First-principles data

Compound, Space group, Case, Functional, Remark, Result
Au3Ni, "I4/mmm, No. 139", "Pd substitutional on Au (site 3 of 3), 8.33% Pd-doped", PBEsol+SOC, doubtful, density of states within about 0.4 eV of the Fermi level 1.034 states/eV per atom; net spin moment of the cell 0.292 μB
L10 IrNb, -, "Ca substitutional on Nb, sublattice concentration 1/16", r²SCAN, -, density of states within about 0.4 eV of the Fermi level 0.803 states/eV per atom
InAgAuCa, "F-43m, No. 216", -, optPBE-vdW, -, density of states within about 0.4 eV of the Fermi level 0.395 states/eV per atom
Cr2MnGeS6, "R3, No. 146", "neutral Cu in an interstitial position, 30-atom supercell", GGA-PBEsol, "doubtful: the moment doesn't fit the electron count, so bands are partly filled on this k-mesh", density of states within about 0.4 eV of the Fermi level 0.480 states/eV per atom; spin polarisation near the Fermi level -54.18 %; net spin moment of the cell 20.25 μB; largest spin moment on one atom 2.439 μB
Ag5IrCa6, "C2/m, No. 12", "Pt substitutional on Ag (next to 8 Ca), sublattice concentration 1/15", r2SCAN+SOC, -, density of states within about 0.4 eV of the Fermi level 0.524 states/eV per atom
GaIrSc, "Pnma, No. 62", "Pb substitutional on Ga, sublattice concentration 1/8", vdW-DF3-opt1, -, density of states within about 0.4 eV of the Fermi level 0.532 states/eV per atom
Ta4NbW11, P-4m2, "neutral Ta vacancy (next to 8 W), 32-atom cell", SG4, -, density of states within about 0.4 eV of the Fermi level 0.590 states/eV per atom
Sn2Cu9Mg, "R-3m, No. 166", "Zn substitutional on Cu (site 1 of 3), 3.7% Zn-doped", GGA-PBEsol, -, density of states within about 0.4 eV of the Fermi level 0.331 states/eV per atom